formula, space group, system, theory, remark, result
ionizing collision of an electron with a free CHF2O molecule producing HCOF + F⁺ + 2e, -, parent molecule: difluoromethoxy radical, r2SCAN-D4//ωB97X-D3(BJ), not checked against measurements, thermodynamic energy threshold E_thr at 0 K 18.84 eV
clean TiN(100), -, "reaction pyridine → C5H4N* + H* (by C-H scission, with the H going to the surface's N), 1.16 nm² cell", rev-vdW-DF2//r2SCAN+rVV10, r2SCAN+rVV10 missed its lab check on barriers; its electronic state is in doubt, barrier height measured from the adsorbed state 1.13 eV; transition-state energy relative to the separated reactants 0.19 eV
amorphous SiO2 surface with an OH density of 4.1 nm⁻², -, "reaction O-H* + ZrCl4 → O-ZrCl3* + HCl at a full inhibitor layer of (dimethylamino)trimethylsilane (bound by SiMe3(NMe2) + H* → SiC3H9* + C2H7N; 2.8 per nm²), less one molecule per cell,, 1.45 nm² cell, gas at 10 Pa", transition-state theory on ωB97M-V//r2SCAN+rVV10, not checked against measurements; one patch of a glass that a learned potential made; the slab has a lower form; with estimated vibrations, "Arrhenius activation energy referenced to the adsorbed state at 250 °C 0.81 eV; log10 of the rate constant from the adsorbed state in s⁻¹ at 250 °C 5.3; log10(k_rev/s⁻¹) at 250 °C 9.9; Arrhenius activation energy for product desorption into the gas phase at 250 °C 0.38 eV; common logarithm of k_des in s⁻¹ for the volatile product at 250 °C 11.9; base-10 logarithm of the reactive sticking coefficient, 250 °C -1.7"
a-InGaZnO4 obtained at a quenching rate of 270 K ps⁻¹, -, "H atom (neighbours Zn at 1.59 Å (which has 3 O), Zn at 1.68 Å (3 O); nearest O at 2.51 and 2.57 Å) at an O vacancy holding one H (charge 0; as H on metal; the missing O was bonded to 2 In and 2 Zn; nearest metals Zn at 1.7 Å, Zn at 1.7 Å, In at 2.7 Å, Ga at 3.0 Å and In at 3.2 Å)", HSE06 on r2SCAN geometries, not checked against measurements; a learned potential made the glass; the structure isn't a minimum in HSE06; it may ionize in a larger cell; this form is never the stable one in HSE06, isotropic ¹H HFCC 7.5 MHz; principal ¹H hyperfine coupling constant of least magnitude 6.1 MHz; second-strongest principal hyperfine coupling to the hydrogen-1 nucleus 6.9 MHz; largest-magnitude principal value of the ¹H hyperfine tensor 9.5 MHz
"thermal ALD of Mo on Mo(110) from Mo(PhEt)2, then O2, then NH3", -, "doses: 10 Pa for 2 s then 100 Pa for 10 s then 100 Pa for 10 s, with 5 s purges, PhEt: ethylbenzene", a mean-field microkinetic model on rev-vdW-DF2 (worse than guessing on published processes), "this model missed its lab check; the model has no sink for the precursor's carbon, so any that stays limits growth; saturation is unsure, as dense layers rebuild the surface; self-limited growth", net number of Mo atoms deposited per unit area per cycle at 400 °C 1.0 atoms/nm²
greenockite (cadmium sulphide), -, nitrogen replacing sulfur (N_S), r2SCAN+rVV10 with HSE06 band edges, such peaks were too low in GaN; this method missed its lab check on levels, emission peak energy for radiative electron capture in charge state 0 1.40 eV
"Ge(100)-(2×1) with two H per dimer, one on each dimer atom", -, "SiH4 adsorbed, 1.28 nm² cell", optB88-vdW//r2SCAN+rVV10, not checked against measurements, ΔE_ads for the molecularly adsorbed state (negative = stable) -0.26 eV
monoclinic ZrO2, P21/c, "C on O's site, charge +3, at a 3-fold site of O, C1 symmetry, local vibrational mode: the highest of 2", DFT-r2SCAN, "its lab check passed, but had no case like this", harmonic vibrational frequency shift on substituting ¹³C for the defect's ¹²C -24.2 cm⁻¹; harmonic isotopic shift on replacing ¹⁶O with ¹⁸O at a site 1.38 Å from the defect's C -17.3 cm⁻¹
N in place of one Ir atom 0.6 Å below the Si-terminated IrSi(011) surface, -, "axes b < a < c, N relaxes off the site", r2SCAN+rVV10 on rescaled rev-vdW-DF2 geometries, "the same calculation in rev-vdW-DF2 missed its lab check on pure metals; reference state: a whole plane shifted sideways, so it may depend on the slab's size", segregation energy ΔE_seg referenced to a like site 3.5 Å beneath the surface (negative values favour this site) -0.25 eV
the aqueous cleavage of the Si-C bond of Si(OSiH3)(OH)2-CH3 (a cluster model of a low-k organosilicate) by HF2⁻, -, "3 further explicit waters, etchant at 1 mol/L, an alternative to the lowest path found, associative path", LC-ωPBE-D3(BJ)/SMD//B3LYP-D4, this method missed its lab check, ΔG‡ at 25 °C (maximum rise in G from the reactants or any prior minimum) 167.7 kJ/mol
Bi-substituted 3C-SiC (F-43m) at a doping level of 1.8×10²¹ atoms/cm³ (3.7% of C lattice positions), -, "periodic array of neutral dopants, at the undoped r2SCAN lattice, no spin-orbit coupling", LAK on r2SCAN geometries, not checked against measurements, Fermi energy above the conduction band edge for jellium doping of the pure host to the same electron density 0.699 eV
3C-silicon carbide, F-43m, interstitial ruthenium atom (Ru_i), r2SCAN with HSE06 band edges, a lower state may be missing; a further charge may be stable, highest stable charge state 2 e; lowest charge state that is stable 0.00 e
CH3CH2CH2* → CH3CHCH2* + H* on the Si-terminated NbSi2(10-12) surface, -, -, rev-vdW-DF2, not checked against measurements, ΔE_rxn (species adsorbed separately) 0.23 eV
amorphous Al2O3 surface with an OH density of 7.2 nm⁻², -, "reaction O-H* + Ru(tmm)(CO)3 → O-Ru(CO)3(tmm·H)* (Ru(tmm)(CO)3 = tricarbonyl(trimethylenemethane)ruthenium) at a full inhibitor layer of ethanol (bound by EtOH + OH* → C2H5O* + H2O; 5.4 per nm²), less one molecule per cell,, 1.11 nm² cell", HSE06-D3(BJ)//r2SCAN+rVV10, not checked against measurements; one patch of a glass that a learned potential made; the slab has a lower form, "transition-state energy relative to the separated reactants 2.40 eV; barrier height measured from the adsorbed state 3.15 eV; shift of the transition-state energy by the inhibitor, inhibited less uninhibited surface, each at its best site 1.74 eV; ΔE, separated reactants → adsorbed products 1.77 eV"
"F-substituted β-Si3N4(0001) (rearranged, initially clean, 1.3 N replaced per nm², 3 F per replaced N)", -, "removal of one surface atom as SiF4(g), 1.50 nm² cell", HSE06//r2SCAN+rVV10, "not checked against measurements; a rebuilt layer, which a real surface needn't reach; an upper bound", "removal energy of the most easily removed site found, with surface species providing any ligands 9.73 eV"
zinc-blende gallium arsenide, F-43m, "vacancy on As's site, charge +1, no free-carrier scattering, 1e20 defects/cm³", r2SCAN + T-matrix and Boltzmann transport, this method missed its lab check on dopants that give free carriers; the defect's scattering is probably a little low; a lower structure may have been missed; this charge state may not be the stable one, reduction in lattice thermal conductivity at 300 K 62 %; increase in inverse thermal conductivity at 300 K 39 m K/kW
wurtzite AlN, P63mc, "interstitial Al, charge 0, spin 1/2, about Cs symmetry, nucleus: N with 4 Al at 1.85 to 1.90 Å, 3.65 Å from the atom with the most spin", PBEsol on HSE06 geometries, -, a_iso(¹⁴N) 24.9 MHz; ¹⁴N anisotropic hyperfine constant b (A∥ = a + 2b) 2.39 MHz; quadrupolar coupling constant C_Q for nitrogen-14 -0.31 MHz; net spin within the atom's Voronoi cell 0.060 electrons
gaseous BEt3⁺, -, "doublet, cation of: triethylborane", ωB97X-D3(BJ), -, Hirshfeld partial charge on boron 0.30 e; least positive Hirshfeld charge on one ethyl ligand 0.14 e; most positive Hirshfeld charge on one ethyl ligand 0.40 e; integrated spin density on the B atom (Hirshfeld partitioning) 0.19; lowest Hirshfeld spin population on one ethyl ligand 0.08; highest Hirshfeld spin population on one ethyl ligand 0.59
gas-phase dissociative electron attachment e⁻ + HfCp2(OH) → HfCp(OH) + Cp⁻, -, -, r2SCAN-D4//ωB97X-D3(BJ), not checked against measurements, thermodynamic energy threshold E_thr at 0 K 2.68 eV
an adatom of Ti on free-standing monolayer GeS (puckered), -, -, rev-vdW-DF2, the same atoms are lower as another defect; not checked against measurements, binding energy of the free neutral atom to the sheet (positive if bound) 3.36 eV
"hydroxylated monoclinic HfO2(-111), with 2.3 terminal OH and 2.3 bridging OH per nm²", -, "surface O atom (bonded to 3 Hf, and to Al of the adsorbate; 1.3 Å below the adsorbate-free surface's top heavy atom) beside intact adsorbed AlMe2(OiPr), coverage 0.76 per nm²", PBEsol ΔSCF on r2SCAN+rVV10 geometries, "its lab check passed, but had no case like this", oxygen 1s ionisation energy referred to the adsorbate-free surface's vacuum level after calibration against a single measured line 535.31 eV; oxygen 1s core-electron binding energy shift (ΔCEBE) from the same level in the substrate -0.04 eV
the gas-phase dissociative ionization e⁻ + CoCp(NH3) → CoCp⁺ + NH3 + 2 e⁻, -, -, PBE0-D3(BJ)//ωB97X-D3(BJ), not checked against measurements, thermodynamic energy threshold E_thr at 0 K 7.95 eV
amorphous phase of SnO2, -, "reaction Sn-O + HF → Sn-F + H-O of one molecule with one Sn-O bond, at one 2.02 Å bond picked as typical, with the attacked Sn bonded to 6 O, and the leaving O to 3 Sn at angles of 123° and 139° to the bond, in the product", r2SCAN+rVV10, a learned potential made the glass; other bonds change too; the molecule splits at another bond first; the attacked bond doesn't fully break, QTAIM charge of the attacked Sn center 2.57 e; partial charge (Bader) on the leaving O -1.28 e; partial charge (Bader) on the molecule's F -0.80 e; Bader charge on the transferred H atom 0.65 e
hexagonal Os2B3, P6_3/mmc, r2SCAN structure, PBEsol + Boltzmann transport with a constant relaxation time, the same calculation in r2SCAN missed its lab check on Hall coefficients for a constant mean free path, low-field ordinary Hall constant at 295 K for a field applied along the a direction (positive if hole-like) 4.52 ×10⁻¹⁰ m³/C; ordinary part of the weak-field Hall coefficient at 295 K for H//c (R_H < 0 if electron-like) -0.886 ×10⁻¹⁰ m³/C; directionally averaged low-field Hall coefficient R_0 at T = 295 K 2.72 ×10⁻¹⁰ m³/C